{"compound": "antipolar Pbca-HfO2 with 6.25% of the host cations replaced by scandium and 1.56% of the oxygen sites left vacant to compensate", "system": "polar-phase (111) in-plane lattice, ε∥ = -3%, this phase in its lowest-energy epitaxial orientation, single quasirandom Hf30Sc2O63 supercell", "method": "r²SCAN+rVV10", "remark": "not checked against measurements", "energy relative to the polar Pca21 film [meV per formula unit]": -29.9}